Relaxed structures from a DFT study of AlI2 adsorbed on Al/Co-terminated CoAl(110) precovered with 6.6 Cl per nm²

They can include metastable forms and reference structures, such as a clean host or a free molecule. Learned potentials proposed many of the starting structures, and made any amorphous part.

A slab (Al33Cl6Co32I2), relaxed in rev-vdW-DF2 with the first 32 atoms held:
73
Lattice="9.8332 0 0 -3.2777 9.2708 0 0 0 22.5" pbc="T T F"
Al 0 0 6
Co 2.458 0 6
Al 4.917 0 6
Co 7.375 0 6
Co -0.819 2.318 6
Al 1.639 2.318 6
Co 4.097 2.318 6
Al 6.555 2.318 6
Al -1.639 4.635 6
Co 0.819 4.635 6
Al 3.278 4.635 6
Co 5.736 4.635 6
Co -2.458 6.953 6
Al 0 6.953 6
Co 2.458 6.953 6
Al 4.917 6.953 6
Co 0.819 1.159 8.007
Al 3.278 1.159 8.007
Co 5.736 1.159 8.007
Al 8.194 1.159 8.007
Al 0 3.477 8.007
Co 2.458 3.477 8.007
Al 4.917 3.477 8.007
Co 7.375 3.477 8.007
Co -0.819 5.794 8.007
Al 1.639 5.794 8.007
Co 4.097 5.794 8.007
Al 6.555 5.794 8.007
Al -1.639 8.112 8.007
Co 0.819 8.112 8.007
Al 3.278 8.112 8.007
Co 5.736 8.112 8.007
Al 0.015 0.006 9.994
Co 2.477 0.01 10.017
Al 4.927 0.011 10.019
Co 7.372 -0.001 10.033
Co -0.818 2.317 10.019
Al 1.639 2.32 10.007
Co 4.08 2.309 10.021
Al 6.549 2.308 9.968
Al -1.637 4.634 10.027
Al 3.272 4.631 9.993
Co 5.743 4.627 10.007
Al -0.003 6.947 10.024
Co 2.471 6.943 10.015
Al 4.924 6.956 9.979
Co 7.373 6.955 10.013
Co 0.808 4.649 10.051
Co 0.927 1.108 11.906
Co 5.79 1.216 11.942
Co 2.532 3.436 11.91
Co 7.352 3.375 11.887
Co 4.089 5.834 11.858
Co 5.821 8.049 11.873
Co -0.812 5.783 12.016
Co 0.875 8.104 11.951
Al 8.278 1.1 12.099
Al -0.016 3.475 12.119
Al 4.897 3.501 12.079
Al 6.594 5.738 12.091
Al -1.581 8.11 12.084
Al 3.253 8.126 12.148
Al 1.644 5.814 12.172
Al 3.33 1.117 12.34
Cl 6.547 2.338 13.824
Cl 0.047 1.848 13.897
Cl 5.065 5.277 13.899
Cl 4.839 8.498 13.89
Cl 2.005 4.344 13.962
Al 0.833 8.227 14.273
I -1.16 6.239 14.597
Cl 3.254 0.962 14.86
I 2.27 7.559 16.244

A slab (Al33Cl6Co32I2), relaxed in rev-vdW-DF2 with the first 32 atoms held:
73
Lattice="9.8332 0 0 -3.2777 9.2708 0 0 0 22.5" pbc="T T F"
Al 0 0 6
Co 2.458 0 6
Al 4.917 0 6
Co 7.375 0 6
Co -0.819 2.318 6
Al 1.639 2.318 6
Co 4.097 2.318 6
Al 6.555 2.318 6
Al -1.639 4.635 6
Co 0.819 4.635 6
Al 3.278 4.635 6
Co 5.736 4.635 6
Co -2.458 6.953 6
Al 0 6.953 6
Co 2.458 6.953 6
Al 4.917 6.953 6
Co 0.819 1.159 8.007
Al 3.278 1.159 8.007
Co 5.736 1.159 8.007
Al 8.194 1.159 8.007
Al 0 3.477 8.007
Co 2.458 3.477 8.007
Al 4.917 3.477 8.007
Co 7.375 3.477 8.007
Co -0.819 5.794 8.007
Al 1.639 5.794 8.007
Co 4.097 5.794 8.007
Al 6.555 5.794 8.007
Al -1.639 8.112 8.007
Co 0.819 8.112 8.007
Al 3.278 8.112 8.007
Co 5.736 8.112 8.007
Al 4.915 0.002 9.985
Co 7.349 0.013 10.043
Al 9.83 0.002 10
Co -0.804 2.306 10.048
Al 1.633 2.311 9.989
Co 4.072 2.326 9.999
Al 6.552 2.313 9.991
Al -1.633 4.636 9.992
Co 0.817 4.642 10.008
Co 5.749 4.629 10.011
Al 3.29 4.651 10.007
Al 0.002 6.95 9.989
Co 2.481 6.939 10.044
Al 4.908 6.946 10.019
Co 7.356 6.971 10.035
Co -0.798 9.258 10.038
Co 5.727 1.143 11.891
Co 0.782 1.187 11.901
Co 2.434 3.497 11.916
Co 7.324 3.512 11.882
Co -0.781 5.769 11.884
Co 0.779 8.144 11.871
Co 5.759 8.097 11.896
Co 4.134 5.77 12.017
Al 4.894 3.451 12.052
Al 1.645 5.78 12.124
Al 6.565 5.803 12.115
Al 3.257 1.209 12.156
Al 8.17 1.179 12.168
Al 0.023 3.486 12.162
Al -1.637 8.114 12.165
Al 3.271 8.102 12.153
Cl 8.239 3 13.947
Cl -1.692 6.288 13.949
Cl 1.504 7.471 13.949
Cl 1.576 0.446 13.981
Cl 5.027 1.629 14.047
Cl 4.922 8.819 13.969
Al 2.703 3.651 14.147
I 4.536 5.502 14.685
I 1.563 3.308 16.353

A slab (Al33Cl6Co32I2), relaxed in rev-vdW-DF2 with the first 32 atoms held:
73
Lattice="9.8332 0 0 -3.2777 9.2708 0 0 0 22.5" pbc="T T F"
Al 0 0 6
Co 2.458 0 6
Al 4.917 0 6
Co 7.375 0 6
Co -0.819 2.318 6
Al 1.639 2.318 6
Co 4.097 2.318 6
Al 6.555 2.318 6
Al -1.639 4.635 6
Co 0.819 4.635 6
Al 3.278 4.635 6
Co 5.736 4.635 6
Co -2.458 6.953 6
Al 0 6.953 6
Co 2.458 6.953 6
Al 4.917 6.953 6
Co 0.819 1.159 8.007
Al 3.278 1.159 8.007
Co 5.736 1.159 8.007
Al 8.194 1.159 8.007
Al 0 3.477 8.007
Co 2.458 3.477 8.007
Al 4.917 3.477 8.007
Co 7.375 3.477 8.007
Co -0.819 5.794 8.007
Al 1.639 5.794 8.007
Co 4.097 5.794 8.007
Al 6.555 5.794 8.007
Al -1.639 8.112 8.007
Co 0.819 8.112 8.007
Al 3.278 8.112 8.007
Co 5.736 8.112 8.007
Al 0.001 0.008 10.016
Al 4.917 0 9.992
Co -0.816 2.315 10.011
Al 1.635 2.319 9.965
Co 4.086 2.328 10.021
Al 6.555 2.312 9.993
Al -1.639 4.646 10.009
Co 0.811 4.644 9.998
Al 3.279 4.644 10.007
Co 5.751 4.63 10.036
Al -0.007 6.941 10.005
Co 2.469 6.961 10.017
Al 4.918 6.96 10.035
Co -0.834 9.263 9.996
Co 4.086 9.264 10.038
Co -2.449 6.957 10.051
Co 5.764 1.124 11.895
Co 0.891 1.231 11.914
Co 2.412 3.434 11.887
Co 7.324 3.482 11.896
Co 4.031 5.837 11.941
Co 0.809 8.114 11.915
Co 5.695 8.212 11.948
Al -0.06 3.529 12.031
Co -0.833 5.81 11.999
Al 3.321 1.095 12.063
Al 8.196 1.176 12.12
Al 4.872 3.498 12.11
Al 1.637 5.813 12.061
Al 6.553 5.796 12.123
Al -1.598 8.125 12.158
Al 3.235 8.107 12.368
Cl 1.386 2.568 13.765
Cl 4.81 1.895 13.911
Cl 7.919 2.603 13.972
Cl 5.036 5.322 13.958
Cl 6.734 8.294 13.972
Al 0.844 8.108 14.264
I -0.351 5.652 14.571
Cl 3.032 8.015 14.861
I -0.289 9.206 16.269

A slab (Al33Cl6Co32I2), relaxed in rev-vdW-DF2 with the first 32 atoms held:
73
Lattice="9.8332 0 0 -3.2777 9.2708 0 0 0 22.5" pbc="T T F"
Al 0 0 6
Co 2.458 0 6
Al 4.917 0 6
Co 7.375 0 6
Co -0.819 2.318 6
Al 1.639 2.318 6
Co 4.097 2.318 6
Al 6.555 2.318 6
Al -1.639 4.635 6
Co 0.819 4.635 6
Al 3.278 4.635 6
Co 5.736 4.635 6
Co -2.458 6.953 6
Al 0 6.953 6
Co 2.458 6.953 6
Al 4.917 6.953 6
Co 0.819 1.159 8.007
Al 3.278 1.159 8.007
Co 5.736 1.159 8.007
Al 8.194 1.159 8.007
Al 0 3.477 8.007
Co 2.458 3.477 8.007
Al 4.917 3.477 8.007
Co 7.375 3.477 8.007
Co -0.819 5.794 8.007
Al 1.639 5.794 8.007
Co 4.097 5.794 8.007
Al 6.555 5.794 8.007
Al -1.639 8.112 8.007
Co 0.819 8.112 8.007
Al 3.278 8.112 8.007
Co 5.736 8.112 8.007
Al 0.002 0.003 9.992
Al 4.931 0.006 10.04
Al 1.635 2.314 9.991
Co 4.097 2.321 10.02
Al 6.555 2.305 10.039
Co 9.009 2.314 10.018
Al -1.633 4.638 9.969
Co 0.822 4.643 10.023
Al 3.273 4.633 9.983
Co 5.746 4.626 10.01
Co -2.448 6.959 10.024
Al 0.003 6.95 10.018
Co 2.466 6.952 10.031
Al 4.916 6.951 9.989
Co -0.828 9.265 9.997
Co 4.091 9.267 10.049
Co 0.869 1.105 11.903
Co 2.523 3.434 11.885
Co 7.434 3.531 11.898
Co -0.854 5.736 11.913
Co 4.036 5.807 11.861
Co 5.682 8.158 11.871
Co 0.833 8.133 11.968
Al 3.265 1.126 12.059
Co 5.755 1.153 12.066
Al 0.061 3.444 12.071
Al 4.965 3.473 12.101
Al 6.511 5.834 12.076
Al 8.183 1.194 12.159
Al 1.588 5.834 12.181
Al -1.575 8.072 12.188
Al 3.279 8.071 12.298
Cl -0.072 1.495 13.948
Cl 1.809 4.173 13.93
Cl 4.78 5.003 13.89
Cl 6.604 7.673 13.894
I -1.624 4.608 14.137
Al 1.224 8.621 14.231
Cl 5.293 1.54 14.358
Cl 3.239 7.811 14.824
I -0.339 8.362 16.195
